1. GeSi5 (space group I-4m2), -0.75% biaxial strain in the (001) plane: GFN1-xTB (tight binding) calculated band gap 0.40 eV
2. CoMnAs2 (space group Pmn21), at 16 GPa: LAK (remark: doubtful) D(E) averaged from about 0.2 eV below to about 0.2 eV above E_F 0.512 states/eV per atom, spin polarisation of the electronic states near the Fermi level -55.04 %, maximum site-projected spin moment 2.317 μB
3. hcp Cd (space group P63/mmc), +1.5% uniaxial strain along [11-20]: DFT-PBEsol lowest zone-centre optic mode frequency (negative when imaginary) 40.36 cm^-1
4. ordered Ta0.5Nb0.5AsO5 (space group Pm), on the lattice of TaNbV2O10: DFT-r2SCAN ⟨d_NN⟩ 1.853 Å